Si_C defect near the SiO2/4H-SiC interface, polar-face model 3, in 4H-SiC, 3.8 Å from Si-face SiO2/4H-SiC(0001) interface 1, site coordinated by 4 Si | HISS (remark: one site in one model; the same calculation in HSE06 missed its lab check) | +1/0 trap level above the valence band edge of 4H-SiC 0.45 eV
Ga vacancy near the interface of amorphous Al2O3 on amorphous InGaZnO4, depth in a-InGaZnO4 = 2.2 Å, relative to interface 1 | HISS (remark: one site in one model; shallow levels aren't counted; includes a wider rearrangement of the stack) | most stable defect charge state with the Fermi energy at the amorphous InGaZnO4 valence-band edge 3 e | stable charge state with the Fermi level at the conduction band minimum of a-InGaZnO4 -3 e
bare Ga2O3(010) in its β phase, ordered monolayer of the sulfonic acid C8H18O3S (R-SO3H → RSO3* + H*, R = octyl, H* on a surface anion), coverage 1.46 molecules nm⁻², 1 per surface cell | rev-vdW-DF2 (remark: not checked against measurements; the uncoated surface has a lower, rebuilt form) | per-molecule reaction energy ΔEr (from the uncoated surface and gaseous reactant, ΔEr < 0 favorable) -4.12 eV | monolayer formation energy per unit area from the uncoated surface and the gas (negative if favourable) -6.0 eV/nm²
reaction Mo(CH2CHCH2)Cp(CO)2* → Mo(CH2CCH2)Cp(CO)2* + H* on Mo(321) precovered with 10.8 NH per nm², supercell area of 1.67 nm² | r2SCAN+rVV10//rev-vdW-DF2 (remark: the same calculation in rev-vdW-DF2 missed its lab check on clean surfaces' barriers) | transition-state energy referenced to the vapour-phase reactant 0.33 eV
elementary step SiH3Cl* → SiH3* + Cl* on the Si termination of NiSi2(111) at 15.6 nm⁻² Ni precoverage, supercell area of 1.15 nm² | RPBE//rev-vdW-DF2 | activation energy (Ea) relative to the adsorbed reactant state 0.36 eV | Ea,rev (from separately adsorbed products) 0.53 eV | transition-state energy referenced to the vapour-phase reactant -0.53 eV
wurtzite-structure ZnS with 8.33% of its cation sites occupied by Ca, fully relaxed, single Zn44Ca4S48 SQS | DFT (LDA) (remark: not checked against measurements) | √(C33^D/ρ) 5.44 km/s
In-Ga-Zn oxide (amorphous, 1:1:2 metal atomic ratio), O atom (of a hydroxyl; neighbours Zn at 2.10 Å (which has 4 O), In at 2.18 Å (6 O), In at 2.35 Å (5 O); H at 0.996 Å; 1.0 Å from the defect) at interstitial H (charge +1; as a hydroxyl; nearest metals Zn at 2.2 Å, Zn at 2.5 Å, In at 2.6 Å, In at 2.8 Å and In at 2.8 Å), spectrum broadened by 1 eV, photon energies calibrated using the experimental ZnO peak | r2SCAN with half a core hole (remark: not checked against measurements; a learned potential made the glass) | O K-edge XAS cross section at the maximum of the sole peak 1.52 Mb
In-Ga-Zn oxide (amorphous, 1:3:2 metal atomic ratio), Zn atom (bonded to 4 O; 3.97 Å from the defect) at interstitial H (charge -1; as H on metal; nearest metals In at 1.8 Å, In at 2.3 Å, Ga at 2.4 Å, Ga at 2.7 Å and Ga at 3.1 Å) | DFT-r2SCAN (remark: such values missed their lab check; a learned potential made the glass; usually not the lowest form at this charge; includes a lasting rearrangement of the glass) | ⁶⁷Zn C_Q 22.0 MHz | quadrupole asymmetry parameter η 0.50